Fd-3m ZrW2(110) on P6222 CrSi2(10-10)
functional: r2SCAN+rVV10
shortest nearest-neighbour distance across the interface: 2.43 Å

Hg0.25Zn0.25Mg0.5S/Hg0.125Mg0.875S0.9375Te0.0625 grown on GaAs(001)
functional: HSE06 + spin-orbit coupling
conduction band discontinuity ΔEc (positive if higher in Hg0.125Mg0.875S0.9375Te0.0625): 0.268 eV
valence band discontinuity ΔEv (positive if higher in Hg0.25Zn0.25Mg0.5S): -0.118 eV
computed Eg(Hg0.25Zn0.25Mg0.5S): 2.727 eV
computed Eg(Hg0.125Mg0.875S0.9375Te0.0625): 2.877 eV